| crystal | symmetry | system | theory | remark | surface energy γ [J m-2] |
|---|---|---|---|---|---|
| SnZnCa | P6$_3$mc, No. 186 | (10$\bar{1}$0) face, 4.0 Å thick film | PET-OMAD-S (machine-learned potential) | - | 0.96 |
| Pd2Ga2Al | P-3m1 | (0001) surface, 10.3 Å film | rev-vdW-DF2 | doubtful: it includes the strain energy of another functional's geometry | 1.30 |
| In$_5$P$_2$AsSb$_2$ | Imm2, No. 44 | (100) face, 6.5 Å thick film | DFT (LDA) | doubtful: it includes the strain energy of another functional's geometry | 0.64 |
| MgCa$_2$O$_3$ | Immm, No. 71 | (001) face, 14.6 Å thick film | DFT-HSE06 | - | 1.51 |